Compound & Symmetry & Theory & Crystallographic density Dx [g/cm^3] & Mean NN distance [Å] & Lattice parameter a [Å] & Unit cell dimension c [Å] & Ti-site bond length averaged over the 8 nearest neighbours [Å] \\
\hline
Ti2Mo5 & I4/mmm & DFT (r2SCAN) & 8.734 & 2.706 & 3.139 & 22.21 & 2.754 \\